First-principles data

Task: estimate the r2SCAN-L result for Sn_Ga (4-fold site) in Ba6Ga5N (space group R-3c, rhombohedral) (1 in 10) (remark: doubtful: the average over energy may be far from the value at the Fermi level itself, and can even change the other way).
Answer: density of states within about 0.4 eV of the Fermi energy 0.470 states/eV per atom

Q: What does optB88-vdW give for Ta_Sc (next to 4 In and 8 Sc) in Sc6InGa (space group P4/mmm, tetragonal) (1 in 24)?
A: The density of states within about 0.4 eV of the Fermi energy is 1.334 states/eV per atom.

Task: estimate the r²SCAN result for La_Ta in TaMoN (space group P4/nmm, tetragonal) (25% La).
Answer: density of states within about 0.4 eV of the Fermi energy 0.326 states/eV per atom

Task: estimate the r2SCAN+rVV10 result for a neutral Zr interstitial in ZrPd5As (space group P4/mmm) (28-atom cell).
Answer: density of states within about 0.4 eV of the Fermi energy 0.461 states/eV per atom

Q: What does HSE give for a neutral Y vacancy (12-fold site) in Y5AgCu2 (space group I4/mcm) (32-atom cell)?
A: The density of states within about 0.4 eV of the Fermi energy is 0.939 states/eV per atom.

Task: estimate the GGA-PBEsol result for neutral V_Mg (next to 3 Ga and 6 Mg) in BaMg3Ga2 (space group P-1, triclinic) (36-atom cell).
Answer: density of states within about 0.4 eV of the Fermi energy 0.531 states/eV per atom

Q: What does LDA give for Ta_Rh in L12 NbRh3 (16.7% Ta)?
A: The density of states within about 0.4 eV of the Fermi energy is 0.638 states/eV per atom.

Task: estimate the GGA-PBEsol result for Ir_Sr in Sr2CuO3 (space group Immm, orthorhombic) (1 in 10).
Answer: density of states within about 0.4 eV of the Fermi energy 0.303 states/eV per atom

Q: What does HISS give for a neutral Ge-on-Si antisite (site 1 of 5) in Ru8GeSi7 (space group P4/mmm) (32-atom cell)?
A: The density of states within about 0.4 eV of the Fermi energy is 0.117 states/eV per atom.

Task: estimate the r²SCAN result for Sr2RhAuN (space group P4/mmm, tetragonal).
Answer: density of states within about 0.4 eV of the Fermi energy 0.370 states/eV per atom

Task: estimate the r²SCAN result for neutral V_Zn in HfRhPtZn (space group I-4m2, tetragonal) (32-atom cell).
Answer: density of states within about 0.4 eV of the Fermi energy 0.312 states/eV per atom

Q: What does GGA-PBEsol give for a neutral Cu-on-Rh antisite in IrRhCuSi (space group F-43m) (32-atom cell) (remark: doubtful: the average over energy may be far from the value at the Fermi level itself, and can even change the other way)?
A: The density of states within about 0.4 eV of the Fermi energy is 0.366 states/eV per atom.

Q: What does HSE give for Sc3ZrCo8 (space group R3m)?
A: The density of states within about 0.4 eV of the Fermi energy is 0.731 states/eV per atom.

Task: estimate the SG4 result for Zr4PtCu (space group P4/mmm).
Answer: density of states within about 0.4 eV of the Fermi energy 0.718 states/eV per atom

Task: estimate the HSE result for La8P3Se5 (space group R-3m, rhombohedral).
Answer: density of states within about 0.4 eV of the Fermi energy 0.341 states/eV per atom

Q: What does r²SCAN give for Al_Fe in Nb6FeSn (space group Pm-3, cubic) (1 in 4)?
A: The density of states within about 0.4 eV of the Fermi energy is 0.965 states/eV per atom, the spin polarisation of the electronic states near the Fermi level is 15.70 % and the largest local magnetic moment (spin contribution) is 2.737 Bohr magnetons.

Task: estimate the r²SCAN result for Sb_Se (next to 3 Cr and 1 Mn) in AgCr4MnSe8 (space group I-4m2, tetragonal) (1 in 16).
Answer: density of states within about 0.4 eV of the Fermi energy 0.259 states/eV per atom, spin polarisation of the electronic states near the Fermi level 55.33 %, cell spin magnetic moment 31.05 Bohr magnetons and largest local magnetic moment (spin contribution) 4.317 Bohr magnetons

Q: What does r2SCAN+SOC give for Hf_Zr in ZrNb3C3 (space group R3m, rhombohedral) (1 in 4)?
A: The density of states within about 0.4 eV of the Fermi energy is 0.518 states/eV per atom.

Task: estimate the r²SCAN result for a neutral Y-on-Mn antisite in YMnAlS4 (space group Imma) (28-atom cell) (remark: not the ground state).
Answer: density of states within about 0.4 eV of the Fermi energy 0.098 states/eV per atom, spin polarisation of the electronic states near the Fermi level -36.77 %, cell spin magnetic moment 14.38 Bohr magnetons and largest local magnetic moment (spin contribution) 4.351 Bohr magnetons

Q: What does LDA give for HfZrI3BrCl2 (space group P1, triclinic) (remark: doubtful)?
A: The density of states within about 0.4 eV of the Fermi energy is 0.523 states/eV per atom.

Task: estimate the HSE result for neutral v_W (site 3 of 4) in V5W11 (space group P4/mmm, tetragonal) (32-atom cell).
Answer: density of states within about 0.4 eV of the Fermi energy 0.518 states/eV per atom

Task: estimate the MS-PBEl result for Fe5Al3 (space group Cmmm).
Answer: density of states within about 0.4 eV of the Fermi energy 0.769 states/eV per atom, spin polarisation of the electronic states near the Fermi level 46.01 % and largest local magnetic moment (spin contribution) 2.339 Bohr magnetons

Q: What does BEEF-vdW give for Cu substituting for Mn in MnPtNi2N (space group P4/mmm) (1 in 8)?
A: The density of states within about 0.4 eV of the Fermi energy is 0.996 states/eV per atom, the spin polarisation of the electronic states near the Fermi level is -1.06 %, the cell spin magnetic moment is 3.437 Bohr magnetons and the largest local magnetic moment (spin contribution) is 3.215 Bohr magnetons.

Q: What does HISS give for La2Ni9Si (space group Cmmm)?
A: The density of states within about 0.4 eV of the Fermi energy is 0.449 states/eV per atom.

Task: estimate the GGA-PBEsol result for La6Ga2NO (space group I4/mmm, tetragonal).
Answer: density of states within about 0.4 eV of the Fermi energy 0.603 states/eV per atom

Q: What does r²SCAN give for Ti_Ta (next to 12 Pd) in Ta3Pd7Au2 (space group I4/mmm, tetragonal) (1 in 6)?
A: The density of states within about 0.4 eV of the Fermi energy is 0.449 states/eV per atom.

Q: What does rev-vdW-DF2 give for a neutral Nb-on-V antisite in NbV2 (space group Fd-3m) (24-atom cell)?
A: The density of states within about 0.4 eV of the Fermi energy is 1.160 states/eV per atom.

Task: estimate the N12 result for Ru3Rh2Co5 (space group P3m1, trigonal).
Answer: density of states within about 0.4 eV of the Fermi energy 1.328 states/eV per atom, spin polarisation of the electronic states near the Fermi level -7.48 % and largest local magnetic moment (spin contribution) 1.651 Bohr magnetons

Task: estimate the rMS-RPBEl result for a neutral Pt vacancy (next to 4 Ga and 8 Pt) in TaPt6Ga (space group P4/mmm) (32-atom cell).
Answer: density of states within about 0.4 eV of the Fermi energy 0.338 states/eV per atom

Task: estimate the GGA-PBEsol result for SrPtZn (space group P6_3/mmc, hexagonal) (remark: doubtful).
Answer: density of states within about 0.4 eV of the Fermi energy 0.351 states/eV per atom

Q: What does SOGGA give for neutral V_Zr (site 2 of 2) in HfZr2PtTe8 (space group P3m1, trigonal) (36-atom cell) (remark: doubtful: the cell's symmetry or starting geometry may have kept it from a lower structure)?
A: The density of states within about 0.4 eV of the Fermi energy is 0.392 states/eV per atom.

Task: estimate the LDA result for Mg14ZrAl (space group Amm2, orthorhombic).
Answer: density of states within about 0.4 eV of the Fermi energy 0.478 states/eV per atom